Computed values

| Compound | System | Method | Remark | Activation energy of the vacancy hop relative to that of Cu itself (difference in barriers minus vacancy binding) [eV] |
|---|---|---|---|---|
| Nb-for-Cu substitution in amorphous Cu$_{50}$Ta$_{50}$ | sample mean, one value per site | DFT (r2SCAN) | this method missed its lab check; a learned potential made the glass; only 1 site gave a value; sites were chosen for an easy hop of the host's atom | -0.33 |